Within GGA-PBEsol, Cs2CuF6K double perovskite ((111) plane strained biaxially by -1.6%) is found to have a largest single-site spin moment (m_max) of 1.122 μ_B, an E_strained − E_unstrained of 1.700 meV per atom and a mean biaxial stress (tension positive) of -0.970 GPa. Br4FeLi (I-4, tetragonal) was studied in r2SCAN+rVV10 (remark: doubtful: it relaxed to a cell whose proportions differ from the given one's by over 8%), where its largest single-site spin moment (m_max) equals 3.860 μ_B. CuIn2O4 (P4/ncc, tetragonal) (lattice parameters set to Bi2CuO4 values) was studied in r2SCAN+D3(BJ)-ATM, where its largest single-site spin moment (m_max) equals 0.631 μ_B. Within PBEsol+U, Rb2VCl3F (Immm) (remark: not the ground state) is found to have a largest single-site spin moment (m_max) of 2.704 μ_B. CoLi3O4 (Cmmm, orthorhombic) (lattice parameters set to Li3IrO4 values) was studied in LDA, where its largest single-site spin moment (m_max) equals 1.140 μ_B. Within LDA, BiLaMnO6 (P312, trigonal) (remark: not the ground state) is found to have a largest single-site spin moment (m_max) of 2.755 μ_B. AgAsCuO4 (I-4, tetragonal) (+1.5% [100]/[001] shear strain) was studied in HISS (remark: doubtful: it relaxed to a cell whose proportions differ from the given one's by over 8%), where its largest single-site spin moment (m_max) equals 0.823 μ_B, its E_strained − E_unstrained equals 0.202 meV per atom and its shear stress equals 0.304 GPa. Cl2F2Mo (P2/c, monoclinic) (at 4.5 gigapascals) was studied in r2SCAN+rVV10 (remark: doubtful: two programs disagree under rVV10), where its largest single-site spin moment (m_max) equals 1.172 μ_B. Within GGA-PBEsol, F6FrOs (R-3m, rhombohedral) is found to have a largest single-site spin moment (m_max) of 1.587 μ_B. thortveitite-type cobalt(II) pyroarsenate (at 10 gigapascals) was studied in GGA-PBEsol, where its largest single-site spin moment (m_max) equals 2.500 μ_B. Within PBEsol+U, Mg2NiO3 (Immm, orthorhombic) (uniaxial strain ε = -1% along [100]) is found to have a largest single-site spin moment (m_max) of 1.748 μ_B, an E_strained − E_unstrained of 0.929 meV per atom and a uniaxial stress (+ tensile, − compressive) of -3.183 GPa. CoSiTi2 (F-43m, cubic) (lattice parameters set to Ti2CoGa values) was studied in TASK, where its largest single-site spin moment (m_max) equals 1.668 μ_B.